Computed values

r²SCAN run on Sc₂ZrIn (No. 47) (remark: doubtful: the average over energy may be far from the value at the Fermi level itself, and can even change the other way) finished: density of states within about 0.2 eV of the Fermi level = 1.063 states/eV per atom